Computed values

the wet-etch step in which aqueous H2O2 breaks the In-O bond of the In2O3 cluster model InCl2(H2O)-OIn(OH)2(H2O) while keeping its own O-O bond (3 further explicit waters, etchant at 1 mol/L, a path on which the metal first binds the new group) was studied in ωB97M-V/SMD//B3LYP-D4 (remark: this method missed its lab check; the metal has fewer neighbors than in many solids, so may react far more easily than its film; the metal may hold too few waters; ωB97M-V's barriers on metals are below measured ones; forms with a further bridge, which can be much lower, were left out), where its Gibbs energy of activation at 25 °C taken as the largest increase from the reactants or any preceding minimum equals 37.7 kJ mol⁻¹ and its log10 of the reaction rate per bond in 1/s from the Eyring equation at 25 °C with 1 M etchant equals 6.2.

Within r²SCAN+rVV10, the reaction O-SiH(NMe2)(OH)* + H2O → O-SiH(OH)2* + HNMe2 (co-reactant's ligand exchange; following O-H* + SiH(NMe2)3 → O-SiH(NMe2)2* + HNMe2 and then O-SiH(NMe2)2* + H2O → O-SiH(NMe2)(OH)* + HNMe2; the grafted Si is bonded to one O of the surface) on OH-terminated α-cristobalite SiO2(101) with 4.9 OH nm⁻² as single silanols (1.63 nm² cell) (remark: this method missed its lab check on barriers; a higher saddle may lie on the way; the by-product is still bonded) is found to have an E(TS) − E(adsorbed products) of 0.20 eV.

A defect pair of Be substituting for Ga and Si substituting for In in CuAu-I ordered In0.5Ga0.5As (In and Ga in alternate (001) planes (the real alloy is mostly random), charge 0, C1 symmetry, local vibrational mode: the 4th highest of 6) was studied in r2SCAN meta-GGA, where its Δω_harm (²⁸Si→³⁰Si at defect Si) equals -9.5 1/cm.

the reaction Ti(N(CH3)2)2Cl2* → Ti(N(CH3)2)2Cl* + Cl* on Al-terminated Al3Ti(110) precovered with 17.1 H per nm² (1.4 nm² cell) was studied in RPBE//rev-vdW-DF2 (remark: the layer rearranges into a higher form than its reference, and a lower one may exist; the barrier may be far too high, as the path may not begin at the reactant's lowest pose; the search may have missed a lower arrangement of the layer; the reactant is unbound in this method, so this means little; the top lies below the separated reactants or products), where its activation energy from the adsorbed reactant equals -0.09 eV.